Simulation summary

crystal	system	method	result
first transition state in the aqueous cleavage of the Si-H bond of SiH(NH2)2-H (a cluster model of hydrogen-rich nitride or polysilazane) by HF	3 further explicit waters, etchant at 1 mol/L, associative path; at this point: Si-F forms	ωB97M-V/SMD//B3LYP-D4	WBI of the Si–H bond to the leaving group 0.90; charge of the central Si in Knizia's intrinsic atomic orbital scheme 1.25 e; IAO atomic charge on the departing H atom -0.17 e; Wiberg bond order of the Si–F bond being formed 0.09
first intermediate in the aqueous oxidation of the Si-H bond of SiH(SiH3)(OH)-H (a cluster model of silicon) by peracetic acid	3 further explicit waters, etchant at 1 mol/L, multistep oxidation; at this point: adduct	ωB97M-V/SMD//B3LYP-D4	WBI of the Si–H bond to the leaving group 0.78; charge of the central Si in Knizia's intrinsic atomic orbital scheme 0.91 e; IAO atomic charge on the departing H atom -0.28 e
first transition state in the aqueous oxidation of the Si-H bond of SiH(SiH3)2-H (a cluster model of silicon) by H2O2	1 further explicit water, etchant at 1 mol/L, multistep oxidation; at this point: Si-O forms	ωB97M-V/SMD//B3LYP-D4	WBI of the Si–H bond to the leaving group 0.84; charge of the central Si in Knizia's intrinsic atomic orbital scheme 0.29 e; IAO atomic charge on the departing H atom -0.22 e; Wiberg bond order of the Si–O bond being formed 0.16
first transition state in the aqueous oxidation of the Si-H bond of SiH-H on an edge of a ten-atom cage cut from silicon and capped with H, as on a (100) face (a cluster model of silicon) by ClO⁻	3 further explicit waters, etchant at 1 mol/L, multistep oxidation; at this point: Si-O forms	ωB97M-V/SMD//B3LYP-D4	WBI of the Si–H bond to the leaving group 0.93; charge of the central Si in Knizia's intrinsic atomic orbital scheme 0.39 e; IAO atomic charge on the departing H atom -0.13 e; Wiberg bond order of the Si–O bond being formed 0.18